Calculated properties

Within r²SCAN+rVV10, YCo2BGe (I4mm) is found to have an average DOS within approximately ±0.2 eV of the Fermi level of 0.443 states/eV per atom.

wurtzite-stannite CZSiS was studied in DD-r²SCANH, where its calculated largest gap near E_F equals 2.885 eV and its calculated E_gap (HOMO-LUMO) equals 2.885 eV. Experimentally, it has a band gap of 2.94 eV (orthorhombic, wurtzite-derived).

Within r2SCAN meta-GGA, the Mg3S2Se (010) surface (Immm, No. 71) (10.6 Å thin film) is found to have a valence band maximum below the vacuum level of 5.4 eV.

Within r2SCAN meta-GGA, an atomically thin sheet of rhodium bromide (C2/m, No. 12) (4-layer) is found to have a calculated direct band gap of 1.592 eV.

A neutral Cd-site vacancy (site 3 of 7) in ordered Cd0.875Zn0.125Se0.125Te0.875 (R3m, No. 160) (48-atom host supercell, chemical potentials taken from the elemental phases) was studied in DFT (PBEsol), where its defect formation energy equals 2.3 eV.

A sheet of In2Ga2Se3Te (Pm) (3 layers) was studied in r²SCAN+D3(BJ)-ATM, where its cleavage energy E_cl equals 0.1 J/m^2.

ordered Mg0.25Cd0.25Zn0.5Se (Cm, No. 8) was studied in HSE06 hybrid DFT, where its calculated direct band gap equals 2.244 eV and its hole effective mass (harmonic mean over directions) equals 0.372 m_0.

Ir substituting for Si (site 2 of 2) in FeSi2 (Cmce) (1 in 16) was studied in DFT (PBEsol), where its total magnetization of the cell equals 1 Bohr magnetons and its largest on-site spin moment equals 0.475 Bohr magnetons.